Simulation summary

RPBE//r2SCAN+rVV10 gives the reaction Zr(OCH3)3* + CH3OH(g) → Zr(OCH3)4* + H* (on O) at a top Zr atom (originally bonded to 6 O) on bare (1̄11) surface of monoclinic ZrO₂ (1.33 nm² cell) (remark: not checked against measurements; a state may be metastable) a reaction energy of the ligand's uptake of 0.12 eV.

ωB97M-V//r2SCAN+rVV10 predicts that the reaction Si(hfac)2* + Hhfac(g) → Si(hfac)3* + H* (on O) at a top Si atom (originally bonded to 4 O) on amorphous SiO2 with 1.4 free OH per nm² (1.45 nm² cell) (remark: not checked against measurements; a state is an ion pair, not a neutral adsorbed molecule; a state may be metastable; another Si also takes a fifth neighbour, which the equation doesn't show; crowded by its periodic images; one patch of a glass that a learned potential made; the site is in a strained three-membered ring; the surface is metastable, as it has a lower form) has a reaction energy of the ligand's uptake of -0.80 eV.

rev-vdW-DF2//r2SCAN+rVV10 predicts that the reaction Al(CH3COO)2* + F* + CH3COOH(g) → Al(CH3COO)3* + HF(g) at a top Al atom (originally bonded to 6 F) on sixfold-coordinated site on the α-AlF₃ (011̄2) surface (1.92 nm² cell) (remark: not checked against measurements; a state may be metastable) has a reaction energy of the ligand's uptake of 0.25 eV.

HSE06-D3(BJ)//r2SCAN+rVV10 predicts that the reaction Ga(SCH3)2* + F* + CH3SH(g) → Ga(SCH3)3* + HF(g) at a top Ga atom (originally bonded to 5 F) on GaF₃(011̄2) slab at its fivefold-coordinated site (2.01 nm² cell) (remark: not checked against measurements; a state may be metastable) has a reaction energy of the ligand's uptake of 0.52 eV.

ωB97M-V//r2SCAN+rVV10 gives the reaction CaI* + F* + SiI4(g) → CaI2* + SiFI3(g) at a top Ca atom (originally bonded to 7 F) on (111)-oriented CaF₂ surface (1.52 nm² cell) (remark: not checked against measurements; a state may be metastable) a reaction energy of the ligand's uptake of -0.60 eV.

RPBE//r2SCAN+rVV10 gives the reaction ZrBr3* + F* + SiBr4(g) → ZrBr4* + SiFBr3(g) at a top Zr atom (originally bonded to 6 F) on amorphous ZrF4 (1.39 nm² cell) (remark: not checked against measurements; a state may be metastable; one site of one small amorphous model) a reaction energy of the ligand's uptake of 1.26 eV.

rev-vdW-DF2//r2SCAN+rVV10 gives the reaction Zr(NMe2)3* + F* + HNMe2(g) → Zr(NMe2)4* + HF(g) at the added Zr atom (originally bonded to 6 F) on (100) surface of β-ZrF₄ with one ZrF₄ unit added (1.54 nm² cell) (remark: not checked against measurements; a state may be metastable) a reaction energy of the ligand's uptake of 1.61 eV.

HSE06-D3(BJ)//r2SCAN+rVV10 gives the reaction AlCl3* + en(g) → AlCl3(en)* (en = ethylenediamine) at a top Al atom (originally bonded to 3 O) on bare α-Al2O3(0001) (1.37 nm² cell) (remark: not checked against measurements; a state may be metastable) a reaction energy of the ligand's uptake of -0.04 eV.

ωB97M-V//r2SCAN+rVV10 gives the reaction LaCl3(NH3)* + NH3(g) → LaCl3(NH3)2* at a top La atom (originally bonded to 6 O) on bare hexagonal La2O3(0001) (1.20 nm² cell) (remark: not checked against measurements; a state may be metastable) a reaction energy of the ligand's uptake of -0.50 eV.

r2SCAN+rVV10 predicts that the reaction Hf* + F* + CH3OH(g) → Hf(OCH3)* + HF(g) at a top Hf atom (originally bonded to 6 F) on (1̄11)-oriented HfF₄ surface (1.78 nm² cell) (remark: not checked against measurements) has a reaction energy of the ligand's uptake of 0.06 eV.

r2SCAN+rVV10 predicts that the reaction Hf(NH2)2* + Cl* + NH3(g) → Hf(NH2)3* + HCl(g) at a top Hf atom (originally bonded to 4 O and 3 Cl) on chlorinated monoclinic HfO2(-111), with 9.2 Cl per nm² (1.31 nm² cell) (remark: not checked against measurements; includes the strain of a crowded layer; may include a rearrangement of the surface) has a reaction energy of the ligand's uptake of 0.30 eV.

RPBE//r2SCAN+rVV10 gives the reaction Ba* + CO(g) → Ba(CO)* at a top Ba atom (originally bonded to 7 F) on (111)-oriented BaF₂ surface (1.48 nm² cell) (remark: not checked against measurements) a reaction energy of the ligand's uptake of -0.01 eV.

RPBE//r2SCAN+rVV10 predicts that the reaction YH2* + F* + H2(g) → YH3* + HF(g) at a top Y atom (originally bonded to 3 O and 3 F) on fluorinated bixbyite Y₂O₃(111) with 3.1 F/nm² (1.94 nm² cell) (remark: not checked against measurements) has a reaction energy of the ligand's uptake of 2.18 eV.

rev-vdW-DF2//r2SCAN+rVV10 predicts that the reaction Cu* + NH3(g) → Cu(NH3)* at a top Cu atom (originally bonded to 3 Cl) on (110)-oriented CuCl surface (1.60 nm² cell) (remark: not checked against measurements; the whole slab distorted, so it may not be the real surface) has a reaction energy of the ligand's uptake of -0.89 eV.

RPBE//r2SCAN+rVV10 predicts that the reaction Sr* + F* + SiI4(g) → SrI* + SiFI3(g) at a top Sr atom (originally bonded to 7 F) on SrF2(111) (1.29 nm² cell) (remark: not checked against measurements) has a reaction energy of the ligand's uptake of -0.45 eV.

r2SCAN+rVV10 gives the reaction Rh(acac)2* + Hacac(g) → Rh(acac)3* + 0.5 H2(g) at the added Rh atom (originally bonded to 3 Rh) on Rh(111) with an adatom (1.55 nm² cell) (remark: not checked against measurements; a state may be metastable; crowded by its periodic images; its electronic state is in doubt; r2SCAN+rVV10's magnetism here may be an artefact) a reaction energy of the ligand's uptake of -0.97 eV.

r2SCAN+rVV10 gives the reaction Mn* + Cl* + CH3SH(g) → Mn(SCH3)* + HCl(g) at a top Mn atom (originally bonded to 5 Cl) on (101̄4)-oriented MnCl₂ surface (1.58 nm² cell) (remark: not checked against measurements) a reaction energy of the ligand's uptake of 0.36 eV.

r2SCAN+rVV10 predicts that the reaction Sc* + F* + SiI4(g) → ScI* + SiFI3(g) at a top Sc atom (originally bonded to 6 F) on six-coordinated surface site of ScF₃(100) (1.62 nm² cell) (remark: not checked against measurements) has a reaction energy of the ligand's uptake of -0.58 eV.

r2SCAN+rVV10 predicts that the reaction Ni* + F* + HI(g) → NiI* + HF(g) at a top Ni atom (originally bonded to 5 F) on (110)-oriented NiF₂ surface (1.20 nm² cell) (remark: not checked against measurements) has a reaction energy of the ligand's uptake of -0.42 eV.

rev-vdW-DF2//r2SCAN+rVV10 gives the reaction Co(OH)* + Cl* + H2O(g) → Co(OH)2* + HCl(g) at a top Co atom (originally bonded to 5 Cl) on (101̄4)-oriented CoCl₂ surface (1.49 nm² cell) (remark: not checked against measurements; a structure isn't fully relaxed) a reaction energy of the ligand's uptake of 0.50 eV.

r2SCAN+rVV10 gives the reaction Sn(OiPr)* + iPrOH(g) → Sn(OiPr)2* + H* (on O) at a top Sn atom (originally bonded to 5 O) on bare rutile SnO2(110) (1.29 nm² cell) (remark: not checked against measurements; a state may be metastable; sensitive to the slab's thickness) a reaction energy of the ligand's uptake of -0.20 eV.

HSE06-D3(BJ)//r2SCAN+rVV10 gives the reaction Hf(C2H5)3* + F* + C2H6(g) → Hf(C2H5)4* + HF(g) at a top Hf atom (originally bonded to 6 F) on amorphous HfOF2 (1.39 nm² cell) (remark: not checked against measurements; one site of one small amorphous model) a reaction energy of the ligand's uptake of 2.95 eV.

ωB97M-V//r2SCAN+rVV10 predicts that the reaction Sn(HCOO)3* + F* + HCOOH(g) → Sn(HCOO)4* + HF(g) at a top Sn atom (originally bonded to 6 F) on (001)-oriented SnF₄ surface (1.65 nm² cell) (remark: not checked against measurements; a state may be metastable) has a reaction energy of the ligand's uptake of -0.17 eV.

ωB97M-V//r2SCAN+rVV10 gives the reaction Pb(CH3)* + F* + CH4(g) → Pb(CH3)2* + HF(g) at a top Pb atom (originally bonded to 7 F) on PbF₂ (β polymorph), (111) surface (1.35 nm² cell) (remark: not checked against measurements; may include a rearrangement of the surface) a reaction energy of the ligand's uptake of 2.60 eV.

RPBE//r2SCAN+rVV10 predicts that the reaction Li* + N2H4(g) → Li(N2H4)* at a top Li atom (originally bonded to 5 F) on (100)-oriented LiF surface (1.18 nm² cell) (remark: not checked against measurements) has a reaction energy of the ligand's uptake of -0.03 eV.

ωB97M-V//r2SCAN+rVV10 gives the reaction GaCl3* + en(g) → GaCl3(en)* (en = ethylenediamine) at a top Ga atom (originally bonded to 3 O) on bare β-Ga2O3(010) (1.37 nm² cell) (remark: not checked against measurements; a state may be metastable; the surface is metastable, as it has a lower form) a reaction energy of the ligand's uptake of -2.03 eV.

HSE06-D3(BJ)//r2SCAN+rVV10 predicts that the reaction Zn(Me2amd)* + F* + H(Me2amd)(g) → Zn(Me2amd)2* + HF(g) (Me2amd = N,N'-dimethylacetamidinate) at the added Zn atom (originally bonded to 5 F) on ZnF₂(110) plus one ZnF₂ unit (1.65 nm² cell) (remark: not checked against measurements) has a reaction energy of the ligand's uptake of -0.40 eV.

rev-vdW-DF2//r2SCAN+rVV10 gives the reaction Zn(tfac)* + Cl* + Htfac(g) → Zn(tfac)2* + HCl(g) (tfac = trifluoroacetylacetonate) at a top Zn atom (originally bonded to 4 Cl) on (100) surface of δ-ZnCl₂ (1.82 nm² cell) (remark: not checked against measurements; a state may be metastable) a reaction energy of the ligand's uptake of 0.60 eV.

RPBE//r2SCAN+rVV10 predicts that the reaction Mg(CH3)* + F* + Al(CH3)3(g) → Mg(CH3)2* + AlF(CH3)2(g) at a top Mg atom (originally bonded to 3 O and 3 F) on fluorinated MgO(111), with 13.1 F per nm² (1.22 nm² cell) (remark: not checked against measurements) has a reaction energy of the ligand's uptake of 1.31 eV.

rev-vdW-DF2//r2SCAN+rVV10 predicts that the reaction Fe(CH3)2* + F* + CH4(g) → Fe(CH3)3* + HF(g) at a top Fe atom (originally bonded to 5 F) on FeF₃(011̄2) slab at its fivefold-coordinated site (1.33 nm² cell) (remark: not checked against measurements; a state may be metastable; its electronic state is in doubt) has a reaction energy of the ligand's uptake of 1.20 eV.

HSE06-D3(BJ)//r2SCAN+rVV10 gives the reaction Ga* + F* + Zn(C2H5)2(g) → Ga(C2H5)* + ZnF(C2H5)(g) at a top Ga atom (originally bonded to 3 N and 3 F) on GaN(0001), with three F for every four top Ga atoms (1.40 nm² cell) (remark: not checked against measurements; the polar slab has an unscreened field) a reaction energy of the ligand's uptake of -0.55 eV.

ωB97M-V//r2SCAN+rVV10 gives the reaction La* + Cl* + H2(g) → LaH* + HCl(g) at a top La atom (originally bonded to 8 Cl) on (101̄0)-oriented LaCl₃ surface (1.96 nm² cell) (remark: not checked against measurements) a reaction energy of the ligand's uptake of 2.32 eV.